Computed values

Ruddlesden-Popper Ba2SnO4 [I4/mmm], Y substituting for Ba, 1 in 10 | DFT-PBEsol | substitution energy E_sub 0.44 eV